Calculated properties

In the lab, Cd3N2 (Ia-3) shows a formation enthalpy of 162 kJ/mol (298 K).
Task: estimate the hybrid DFT (HSE06) result for anti-bixbyite Cd3N2 (no spin).
Answer: ΔH_f 0.60 eV atom⁻¹

Task: estimate the hybrid DFT (HSE06) result for CaSiTeO6 (space group P-6c2, #188).
Answer: BTE-calculated a-axis lattice thermal conductivity κ_L at room temperature at the HSE06 level 21.89 W/mK, κ_lat along the b axis at room temperature from the phonon Boltzmann equation in HSE06 21.89 W/mK, κ_L along c at room temperature (HSE06, phonon BTE) 7.30 W/mK, phonon MFP at 50% of cumulative κ_L at room temperature from the HSE06 Boltzmann transport equation 74.4 nm, mean phonon thermal conductivity κ_ph at room temperature for isotopically pure material (Boltzmann transport, HSE06) 17.43 W/mK and τ_4ph⁻¹/τ_tot⁻¹ for heat-carrying phonons at room temperature (HSE06, Boltzmann equation) 3.4 %

Q: What does hybrid DFT (HSE06) give for double perovskite Sr2AlTaO6 (wavelength: 589)?
A: The refractive index n at 589 nm from the HSE06 band structure is 1.98 and the Δn at 589 nm (HSE06 bands) is 0.000.

Task: estimate the DFT (r2SCAN) result for the (211) surface of Pd16S7 (space group I-43m, #217).
Answer: surface energy 1.07 J m⁻²

Q: What does HSEsol give for Y4Mg3In14Sn3N24 (space group P3)?
A: The calculated band gap is 1.30 eV.

Q: What does r2SCAN+DMFT at 600 K with a fixed double counting, paramagnetic, with an assumed rate for phonons give for MnFeSi2 (space group P2_1, #4) (double counting: fixed, bands: r2scan, kelvin: 600)?
A: The DMFT resistivity at 600 K is 247 μΩ·cm and the DMFT Seebeck coefficient at 600 K is 27 μV/K.

Task: estimate the r2SCAN+rVV10 result for Sr3PbSeS3 (space group Pm-3m, #221).
Answer: crystal density 4.82 g/cm³, energy relative to the most stable decomposition products 31 meV per atom and crystal binding energy relative to isolated atoms 4.61 eV atom⁻¹

Task: estimate the DFT (r2SCAN) result for Ag2Ga2TeS3 (space group C2, #5).
Answer: maximum directional lattice thermal conductivity at room temperature from the Boltzmann transport equation with r2SCAN 0.73 W/mK, average lattice thermal conductivity κ_L at room temperature without isotope scattering (Boltzmann transport equation, r2SCAN) 0.65 W/mK, proportion of heat-carrying phonon scattering due to four-phonon interactions in an r2SCAN BTE calculation at room temperature 23.8 %, phonon mean free path at 50% cumulative lattice thermal conductivity at room temperature (BTE, r2SCAN) 6.6 nm, κ_lat along the a axis at room temperature from the phonon Boltzmann equation in r2SCAN 0.69 W/mK and lattice thermal cond. κ_latt ∥ b (T = 300 K, r2SCAN, Boltzmann eq.) 0.57 W/mK

Task: estimate the DFT (r2SCAN) result for Mg2RhSi2 (space group C2/m).
Answer: ΔH_f -0.50 eV atom⁻¹

Q: What does r2SCAN+DMFT at 600 K with no U on the anions and a fixed double counting, paramagnetic, from the conductivity under 0.5 eV give for CoFeN2 (space group P-4m2, #115) (double counting: fixed, bands: r2scan, kelvin: 600, wavelength: 5000)?
A: The effective plasma frequency ω_p from the DMFT optical spectral weight below 0.5 eV is 5.47 eV.

Task: estimate the DFT (r2SCAN) result for Be5Al3B4 (space group P-43m, #215).
Answer: total magnetic moment per atom 0.00 μB/atom

Q: What does r2SCAN+DMFT at 600 K give for TlNi4O8 (space group I4/m, #87) (double counting: following, bands: r2scan, kelvin: 600)?
A: The resistivity change with the assumed scattering rate scaled by 0.1 is 56 %.